Calculated properties

According to DFT-LDA, the (110) surface of MoRhPt (space group I4mm) (9.7 Å film) (remark: doubtful: it includes the strain energy of another functional's geometry) has a surface energy γ of 3.12 J/m². At the HSEsol level, the (110) surface of cubic BiInMg (space group F-43m, cubic) (12.4 Å film) (remark: doubtful: it includes the strain energy of another functional's geometry) shows a surface energy γ of 0.57 J/m². According to HISS, the (110) surface of monoclinic CuGaPt4 (space group C2/m, monoclinic) (10.8 Å film) (remark: doubtful: it includes the strain energy of another functional's geometry) has a surface energy γ of 1.81 J/m². At the DFT (r2SCAN) level, the (100) surface of orthorhombic Ca2Cu3O5 (space group Cmmm, orthorhombic) (3.8 Å film) shows a surface energy γ of 1.27 J/m². At the DFT (r2SCAN) level, the (11-20) surface of hexagonal GeRuTa (space group P-6m2, hexagonal) (4.3 Å film) shows a surface energy γ of 2.10 J/m². According to DFT (PBEsol), the (100) surface of orthorhombic NScTi (space group Pnma, orthorhombic) (5.3 Å film) (remark: doubtful: the cells may differ in a second way, such as a distortion that only some of them made, so their differences needn't come from the stated change) has a surface energy γ of 1.80 J/m². At the HSE12 level, the (110) surface of orthorhombic Fr2Te3 (space group Cmc2_1, orthorhombic) (20.8 Å film) (remark: doubtful: it includes the strain energy of another functional's geometry) shows a surface energy γ of 0.10 J/m². According to DFT (r2SCAN), the (001) surface of tetragonal Co8Ga (space group I4/mmm, tetragonal) (7.0 Å film) has a surface energy γ of 2.27 J/m². According to DFT (r2SCAN), the (100) surface of tetragonal Al4IrNi2Pt (space group I4mm, tetragonal) (8.1 Å film) has a surface energy γ of 1.68 J/m². According to SevenNet-0 (machine-learned potential), the (10-11) surface of Ni2AuSn2Sb2 (space group R-3m) (3.7 Å film) has a surface energy γ of 0.47 J/m². According to DFT (r2SCAN), the (001) surface of tetragonal Co2Ge (space group P4/nmm, tetragonal) (5.8 Å film) has a surface energy γ of 1.16 J/m². At the r2SCAN+D3(BJ)-ATM+SOC level, the (110) surface of Mg2Y3Au2AgIn (space group Amm2) (7.7 Å film) (remark: doubtful: it includes the strain energy of another functional's geometry) shows a surface energy γ of 1.41 J/m². According to DFT (PBEsol), the (001) surface of monoclinic Au6In3Sb2 (space group P2_1/c, monoclinic) (4.9 Å film) (remark: doubtful: the cells may differ in a second way, such as a distortion that only some of them made, so their differences needn't come from the stated change) has a surface energy γ of 0.58 J/m². At the HSE12 level, the (010) surface of monoclinic ordered In0.2Al0.8As0.6Sb0.4 (space group Cm, monoclinic) (8.4 Å film) (remark: doubtful: it includes the strain energy of another functional's geometry) shows a surface energy γ of 0.65 J/m². According to BLYP, the (111) surface of cubic NNi6Pd2 (space group Fm-3m, cubic) (12.7 Å film) (remark: doubtful: it includes the strain energy of another functional's geometry) has a surface energy γ of 1.33 J/m². At the r2SCAN+SOC level, the (100) surface of ZnTe (space group P42/mnm) (14.8 Å film) (remark: doubtful: it includes the strain energy of another functional's geometry) shows a surface energy γ of 0.19 J/m². When ZnTe (F-43m) is measured, the surface energy is 0.56 J/m² ((110) face, fracture energy, fracture experiments). At the PET-MAD-S 1.6 (machine-learned potential) level, the (100) surface of orthorhombic CGeY3 (space group Cmcm, orthorhombic) (7.4 Å film) (remark: doubtful: the cells may differ in a second way, such as a distortion that only some of them made, so their differences needn't come from the stated change) shows a surface energy γ of 1.29 J/m². At the PET-OMAD-S (machine-learned potential) level, the (001) surface of orthorhombic Ag2AlSe4Sr (space group I222, orthorhombic) (11.7 Å film) shows a surface energy γ of 0.34 J/m². According to DFT (PBEsol), the (110) surface of cubic AlFeMnTi (space group F-43m, cubic) (8.2 Å film) (remark: doubtful) has a surface energy γ of 2.50 J/m². At the hybrid DFT (HSE06) level, the (100) surface of tetragonal Cr2O8ScY (space group I-4m2, tetragonal) (6.9 Å film) (remark: doubtful: it includes the strain energy of another functional's geometry) shows a surface energy γ of 0.45 J/m². According to DFT (r2SCAN), the (11-20) surface of rhombohedral AsCdInS (space group R3m, rhombohedral) (10.6 Å film) has a surface energy γ of 0.50 J/m². At the DFT (PBEsol) level, the (110) surface of tetragonal CuLa3 (space group P4/mmm, tetragonal) (12.8 Å film) shows a surface energy γ of 0.85 J/m². According to hybrid DFT (HSE06), the (110) surface of Cs2InCrI6 (space group Fm-3m) (12.5 Å film) (remark: not the ground state) has a surface energy γ of 0.11 J/m². According to DFT (PBEsol), the (100) surface of Ag4TeO5 (space group I4/m) (12.4 Å film) has a surface energy γ of 0.80 J/m². At the hybrid DFT (HSE06) level, the (110) surface of tetragonal AuFePd2 (space group P4/mmm, tetragonal) (5.9 Å film) (remark: doubtful: it includes the strain energy of another functional's geometry) shows a surface energy γ of 1.29 J/m². According to DFT (r2SCAN), the (100) surface of tetragonal AgS2Sb (space group P4mm, tetragonal) (11.0 Å film) has a surface energy γ of 0.11 J/m². According to optB88-vdW, the (110) surface of monoclinic Au2CuPd2 (space group C2/m, monoclinic) (7.1 Å film) (remark: doubtful: it includes the strain energy of another functional's geometry) has a surface energy γ of 1.61 J/m². At the DFT (PBEsol) level, the (100) surface of monoclinic Cu2HfS3 (space group P2_1/m, monoclinic) (12.1 Å film) shows a surface energy γ of 0.34 J/m². According to PET-OMAD-S (machine-learned potential), the (110) surface of orthorhombic Ga2NP (space group Pmc2_1, orthorhombic) (15.2 Å film) has a surface energy γ of 0.74 J/m². According to PET-OMat-S+D3(BJ) (machine-learned potential), the (11-20) surface of Bi2Sb2Te3 (space group R-3m) (4.4 Å film) has a surface energy γ of 0.46 J/m². According to DFT (PBEsol), the (10-11) surface of rhombohedral Ir2Ni3 (space group R-3m, rhombohedral) (4.5 Å film) has a surface energy γ of 2.88 J/m². According to SevenNet-0 (machine-learned potential), the (010) surface of orthorhombic Ga2InP2Sb (space group Imm2, orthorhombic) (8.2 Å film) has a surface energy γ of 0.46 J/m².